Computed values

AsGa$_3$In$_2$P$_4$ [Imm2], neutral interstitial P, 30-atom simulation cell, with respect to the elemental phases by r2SCAN+SOC (remark: doubtful: it includes the strain energy of another functional's geometry) => defect formation energy 2.91 eV
Al$_5$AsGa$_3$N$_7$ [Cm], neutral Li interstitial, 32-atom simulation cell, with respect to the elemental phases by r2SCAN+D4 => defect formation energy 1.78 eV
Se$_8$Sn$_3$Ta [P$\bar{3}$m1], neutral Se antisite on the Sn site (site 1 of 2), 36-atom simulation cell, with respect to the elemental phases by rev-vdW-DF2 => defect formation energy 1.37 eV
ClCu$_6$InO$_8$ [Fm$\bar{3}$m], neutral He interstitial, 32-atom simulation cell, with respect to the elemental phases by PET-OMAD-S (machine-learned potential) => defect formation energy 0.94 eV
Ca$_2$Ga$_3$Pd$_4$Sn [P$\bar{4}$m2], neutral Sn antisite on the Pd site (site 2 of 3), 30-atom simulation cell, with respect to the elemental phases by PET-OMat-S (machine-learned potential) => defect formation energy 1.17 eV
CN$_2$Zr$_6$ [P$\bar{3}$1m], neutral interstitial C, 27-atom simulation cell, with respect to the elemental phases by TM (remark: doubtful: it includes the strain energy of another functional's geometry) => defect formation energy -2.21 eV
F$_5$PdRb$_2$ [P4/mmm], neutral F monovacancy (6-fold site), 32-atom simulation cell, with respect to the elemental phases by LDA => defect formation energy 3.14 eV
As$_3$Ga$_8$Sb$_5$ [Pm], neutral Sb monovacancy (site 1 of 5), 32-atom simulation cell, with respect to the elemental phases by GAM (remark: doubtful: it includes the strain energy of another functional's geometry) => defect formation energy 1.76 eV
NiPtBi2O8 [P2/m], neutral Ni-on-Bi antisite, 24-atom cell, from the pure elements by r2SCAN => defect formation energy 2.25 eV
GaAl3P3As [Amm2], neutral Ga-on-Al antisite (next to 1 As and 3 P), 32-atom cell, from the pure elements by r2SCAN => defect formation energy 0.44 eV
Al$_2$Fe$_2$Ir$_2$TiZr [P$\bar{4}$m2], neutral Ir monovacancy, 32-atom simulation cell, with respect to the elemental phases by HSE06 (remark: doubtful: it includes the strain energy of another functional's geometry) => defect formation energy 5.36 eV
Al$_4$In$_2$P$_5$Sb [P3m1], neutral Al monovacancy (site 1 of 4), 36-atom simulation cell, with respect to the elemental phases by SCAN+rVV10 (remark: doubtful: it includes the strain energy of another functional's geometry) => defect formation energy 2.10 eV
SSe$_7$TaW$_3$ [Pm], neutral Se monovacancy (site 1 of 7), 24-atom simulation cell, with respect to the elemental phases by rev-vdW-DF2 (remark: doubtful: it includes the strain energy of another functional's geometry) => defect formation energy 3.22 eV
Fe$_7$Ni$_2$Pt$_3$ [P2/m], neutral O interstitial, 24-atom simulation cell, with respect to the elemental phases by HSE06 (remark: doubtful: it includes the strain energy of another functional's geometry) => defect formation energy -1.27 eV
Au$_6$HfMg$_5$ [P$\bar{1}$], neutral Mg monovacancy (site 3 of 3), 24-atom simulation cell, with respect to the elemental phases by PBEsol => defect formation energy 1.91 eV
AtLaS [R$\bar{3}$m], neutral interstitial La, 24-atom simulation cell, with respect to the elemental phases by rVV10 => defect formation energy 1.10 eV
RbKSb2S4 [C2], neutral Rb vacancy, 32-atom cell, from the pure elements by PBEsol => defect formation energy 3.32 eV
C$_3$MoN$_3$Nb$_5$ [P3m1], neutral N monovacancy (site 3 of 3), 48-atom simulation cell, with respect to the elemental phases by MACE-MPA-0 (machine-learned potential) => defect formation energy 1.06 eV
Cr$_5$CsS$_8$ [C2/m], neutral He interstitial, 28-atom simulation cell, with respect to the elemental phases by r2SCAN+rVV10 (remark: not the ground state; doubtful: it includes the strain energy of another functional's geometry) => defect formation energy 0.59 eV
Au$_3$Mg$_2$Y$_3$Zn [Cm], neutral Au monovacancy (next to 2 Mg, 6 Y and 1 Zn), 27-atom simulation cell, with respect to the elemental phases by r2SCAN => defect formation energy 2.58 eV
Ta4Cr2C3 [P3m1], neutral Cr vacancy (site 1 of 2), 36-atom cell, from the pure elements by r2SCAN => defect formation energy 3.17 eV
MoPd$_5$ [Cmmm], neutral Mo monovacancy, Mo-rich limit, 36-atom supercell by PBEsol => defect formation energy 1.43 eV
H$_2$HfSe [R$\bar{3}$m], neutral Hf monovacancy, 32-atom simulation cell, with respect to the elemental phases by LDA (remark: doubtful: it includes the strain energy of another functional's geometry) => defect formation energy 6.04 eV
Ba$_2$O$_6$RuZr [Fm$\bar{3}$m], neutral O monovacancy, 30-atom simulation cell, with respect to the elemental phases by PBEsol => defect formation energy 4.69 eV
Al$_5$RhZr [P4/mmm], neutral interstitial Rh, 28-atom simulation cell, with respect to the elemental phases by BLYP (remark: doubtful: it includes the strain energy of another functional's geometry) => defect formation energy -0.63 eV
In$_3$P$_2$Sb [P3m1], neutral P antisite on the Sb site (site 1 of 2), 48-atom simulation cell, with respect to the elemental phases by r2SCAN => defect formation energy -0.48 eV
Ge$_{11}$Sn [Pmm2], neutral Ge monovacancy (site 2 of 7), Ge-rich limit, 24-atom supercell by optB88-vdW (remark: doubtful: it includes the strain energy of another functional's geometry) => defect formation energy 0.93 eV
AlAsIn$_2$Sb$_2$ [Pm], neutral Al antisite on the As site (next to 2 Al and 2 In), 24-atom simulation cell, with respect to the elemental phases by optB88-vdW (remark: doubtful: it includes the strain energy of another functional's geometry) => defect formation energy 1.72 eV
Al$_4$Ga$_3$N$_7$ [C2/m], neutral Al monovacancy (site 2 of 2), 42-atom simulation cell, with respect to the elemental phases by PBEsol => defect formation energy 7.14 eV
MgO$_8$Sc$_4$Zn [R3m], neutral Sc monovacancy (6-fold site), 28-atom simulation cell, with respect to the elemental phases by HSE06 => defect formation energy 13.67 eV
Au$_2$CuNi$_3$Sn$_2$ [Pm], neutral Au monovacancy (next to 2 Au, 6 Ni and 4 Sn), 32-atom simulation cell, with respect to the elemental phases by optB88-vdW (remark: doubtful: it includes the strain energy of another functional's geometry) => defect formation energy -0.45 eV
Hf8CN7 [P2/m], neutral N interstitial, 32-atom cell, from the pure elements by PBEsol => defect formation energy 2.35 eV